Calculated properties

Compound  Symmetry  Theory  Remark  Bulk elastic modulus [GPa]
Hg2MgS3  Cmc2_1  PBEsol  -  59
V2NbTa3C6  P3m1  PET-OMAD-S (machine-learned potential)  -  296
SnTi2S6  P-3m1  rVV10  -  40
Cu4ZrMg3  Im-3m  PET-OMat-S (machine-learned potential)  -  77
K6OSI2  Fm-3m  PBEsol  -  17
Mn6ZnGaSn4  P6/mmm  r²SCAN  doubtful  59
In5N2As3  I-4m2  PBEsol  -  77
AuPdYMg  F-43m  r²SCAN  -  94
BiRbCl3F  Cm  r²SCAN  -  16
Cd4BeSe5  I-4  PET-OMat-S+D3(BJ) (machine-learned potential)  -  55
SrPdAl3  I4mm  PET-OMat-S (machine-learned potential)  -  67
AuBa2Si  R3m  PBEsol  -  15